Simulation summary

LAK on r2SCAN geometries gives a Ga atom (bonded to 5 O; 3.47 Å from the defect) at an O vacancy (charge +2; the missing O was bonded to 3 In; nearest metals In at 1.9 Å, In at 2.3 Å, In at 2.3 Å, Ga at 3.0 Å and Ga at 3.5 Å) in amorphous phase of InGaZnO$_4$ (3 K/ps quench) (remark: such values missed their lab check; a learned potential made the glass) a quadrupole coupling C_Q of ⁷¹Ga of 11.7 MHz.